DFT results

At the HSE06 level, 4H-SnSe₂ (space group #186) shows a calculated band gap of 0.76 eV. Experimentally, SnSe2 (phase not stated) has a band gap of 1.0 eV (single crystal, indirect, forbidden transitions, optical absorption).

At the revPBE level, AlN (-0.8% biaxial strain parallel to (101̄0)) shows a calculated band gap of 4.27 eV. Measurements on unstrained AlN (hexagonal, P63mc) find a band gap of 6.28 eV (0 K).

At the PBE+D3(BJ) level, rhombohedral Bi₃SbTe₆ (space group #160) (-3% biaxial strain parallel to (0001)) (remark: doubtful: the gap is so narrow that the bands may be crossed or inverted) shows a calculated smallest direct gap of 0.332 eV.

According to PBE, ZrMo2O8 (space group C2/c) (+2% uniaxial strain along [100], other dimensions held) has a calculated band gap of 2.78 eV.

According to PET-OMAD-S (machine-learned potential), rhombohedral In₃Al₂As₂Sb₃ (space group #160) (remark: without LO-TO splitting) has a highest zone-center phonon frequency of 339 cm⁻¹.

According to MACE-MPA-0 (machine-learned potential), hexagonal TaWTiN₃ (space group #174) has a volume of 10.7 Å³ per atom.

According to GW (G0W0 from PBE), layered perovskite Sr₂TiO₄ (at 15 GPa) has a calculated smallest direct gap of 4.103 eV.

At the PBEsol level, orthorhombic TiNbO₄ (space group #65) (shear strain of +2.25% between the [001] and [010] directions) shows a density of states within about 0.2 eV of the Fermi level of 0.569 states/eV per atom, an energy relative to the unstrained cell of 1.717 meV/atom and a shear stress of 2.223 GPa.

At the PW91 level, orthorhombic NbW (space group #65) shows a density of states within about 0.2 eV of the Fermi level of 0.641 states/eV per atom and a mean Fermi velocity of 7.350 10⁵ m/s.

At the PET-MAD-S 1.6+D3(BJ) (machine-learned potential) level, rhombohedral AgHF₂ (space group #166) shows a formation energy of -1.38 eV per atom.

According to MACE-MPA-0 (machine-learned potential), tetragonal Sr₂HfNbO₆ (space group #123) has a bulk modulus of 160 GPa.

At the PBEsol level, rhombohedral BaB₂ZrO₆ (space group #148) ((0001) plane strained biaxially by -3%, remaining dimensions unchanged) (remark: doubtful) shows a mean electron effective mass of 1.96 electron masses.

At the PBEsol level, orthorhombic MnIrSi (space group #62) (cell parameters taken from MnCoSi) shows a net magnetic moment of 0.74 μB per atom.

According to r2SCAN, orthorhombic Al₃PAs₂ (space group #44) (remark: doubtful) has a mean electron effective mass of 0.32 electron masses.

According to PBE, Al8C3Si3 (space group Cm) (-1% biaxial strain in the (001) plane) (remark: doubtful) has an energy relative to the unstrained cell of 1.962 meV/atom.

According to PBE, monoclinic W₇Cr (space group #12) has a density of states within about 0.2 eV of the Fermi level of 0.524 states/eV per atom.

At the PBE level, tetragonal K₂PdF₄ (space group #139) shows a density of states within about 0.2 eV of the Fermi level of 0.250 states/eV per atom.

At the LDA level, Sn2AlTaO6 (space group P4/mmm) shows a lowest optical phonon at the zone centre (negative if imaginary) of -143.6 cm⁻¹.

According to PBE, tetragonal ordered Cd₀.₂₅Zn₀.₇₅O (space group #121) (remark: doubtful: the gap is so narrow that the bands may be inverted) has a mean electron effective mass of 0.07 electron masses.

At the r2SCAN level, HfFe5Sn2Ge2 (space group Cm) (remark: doubtful: it includes the strain energy of another functional's geometry) shows a formation energy of 0.05 eV per atom.

According to LAK, orthorhombic Sn₂ZrHfO₆ (space group #25) (cell parameters taken from Ge₂ZrHfO₆) (remark: doubtful) has a hole mass (harmonic mean over directions) of 0.541 m_e.

According to optB88-vdW, monoclinic HfZrTi₄N₆ (space group #12) (uniaxial strain ε = +2.4% along [001]) has a density of states within about 0.4 eV of the Fermi level of 0.394 states/eV per atom.

At the PET-OMAD-S (machine-learned potential) level, rhombohedral ordered InP₀.₇₅Sb₀.₂₅ (space group #160) shows a lowest optical phonon at the zone centre (negative if imaginary) of 25.43 cm⁻¹.

At the PET-OMAD-S+D3(BJ) (machine-learned potential) level, rhombohedral ordered In₀.₅Ga₀.₅S (space group #160) shows a shear modulus (Hill average) of 21.93 GPa, a Young's modulus (Hill average) of 55.52 GPa, an elastic constant C11 of 93.41 GPa, an elastic constant C12 of 33.55 GPa, an elastic constant C13 of 17.91 GPa and an elastic constant C33 of 51.30 GPa.